InGaZnO4 in a low-density amorphous state at 5.53 g/cm³, O atom (bonded to 2 Ga and 1 Zn; to 1 Ga and 3 Zn without the defect; 2.73 Å from the defect) at interstitial H (charge -1; as H on metal; nearest metals Ga at 1.5 Å, Ga at 2.5 Å, Ga at 2.6 Å, Zn at 3.2 Å and Ga at 3.4 Å)
functional: LAK on r²SCAN geometries
remark: such values missed their lab check; a learned potential made the glass; usually not the lowest form at this charge; includes a lasting rearrangement of the glass
¹⁷O QCC (C_Q): 2.40 MHz